Calculated properties

formula & space group & method & remark & result & lab value \\
\hline
CrCsF$_{7}$ & R3 & HSE06 & - & calculated least direct gap 2.93 eV & - \\
GeH$_{2}$·NH$_{3}$·H$_{2}$O & P2$_{1}$/c & r2SCAN+rVV10 & - & formation energy -0.43 eV per atom & - \\
AlRe$_{2}$B & P6$_{3}$/mmc & r2SCAN & - & volume 12.7 Å³ per atom & - \\
Lu$_{2}$GeS$_{4}$ & C2/m & r2SCAN+rVV10 & - & electron effective mass 0.61 electron masses & - \\
AlB & P6$_{3}$/mmc & r2SCAN & - & calculated band gap 0.00 eV & - \\
Mo$_{2}$TeSe$_{3}$ & P3m1 & optB86b-vdW & - & density 7.12 g/cm³; energy above competing phases 19 meV/atom & - \\
SrSbBr$_{2}$F$_{5}$ & P-1 & HSE06 & - & calculated least direct gap 2.55 eV & - \\
HgSb$_{2}$O$_{6}$ & P-31m & a calculation of effective masses (r2SCAN on HSE06's structure, without spin-orbit coupling) & - & mean hole mass 1.18 mₑ; density-of-states mass of the electrons 0.22 mₑ; electron mass in the lightest direction 0.22 mₑ; electron mass in the heaviest direction 0.23 mₑ; electrons' distance to the next band at their edge 4.99 eV; density-of-states mass of the holes 7.20 mₑ & - \\
Ta$_{2}$InTbO$_{8}$ & P2 & PBEsol & 4f moments left out & magnetic moment 0.00 μB per atom & - \\
BiLiS$_{2}$ & R-3m & r2SCAN, averaged at 300 K & - & mean hole mass 1.03 mₑ & - \\
BiCl3 & P63/m & r2SCAN+rVV10 & - & density 5.22 g/cm³; cohesive energy 2.83 eV/atom & BiCl3 (Pna21): cohesive energy = 951.2 kJ/mol (298 K, enthalpy of atomisation at 298.15 K); BiCl3 (phase not stated): density = 4.75 g/cm³ (298 K) \\
Ga(NH3)H3 & P21/m & HSE06+D3 & - & formation energy -0.17 eV per atom & - \\
BeCo$_{2}$Fe$_{2}$B$_{4}$ & Immm & r2SCAN & - & formation energy -0.21 eV per atom & - \\
potassium dichloroiodate & R-3m & HSE06 & - & calculated least direct gap 3.28 eV & - \\
Na3Mg(CO3)2Cl & Fd-3 & r2SCAN & - & formation energy -2.05 eV per atom & - \\
MnFe6Rh & R-3m & r2SCAN & - & density 8.14 g/cm³; cohesive energy 4.61 eV/atom; states at Fermi level 0.439 per eV per atom & - \\